Computed values

diamond cubic Si, neutral O interstitial defect, calculated in a cell of 32 atoms by GGA-PBEsol -> maximum host-atom displacement Δr_max 0.403 Å
ZnSiO3 (space group C2/m), neutral O vacancy (2-fold site), calculated in a cell of 30 atoms by PBE0@PBE -> calculated widest gap in the density of states around E_F 4.752 eV, calculated HOMO-LUMO gap 4.752 eV
rocksalt PbSe(001) slab (space group Fm-3m), 18.3 Å slab by GGA-PBEsol -> mean nearest-neighbour distance 2.905 Å, slab thickness between the outermost nuclei 15.14 Å, shortest interatomic contact 2.861 Å
HfNbC2 (space group P4/mmm), neutral C vacancy (next to 4 Hf and 2 Nb), 32-atom cell by r²SCAN -> average DOS within approximately ±0.4 eV of the Fermi level 0.273 states/eV per atom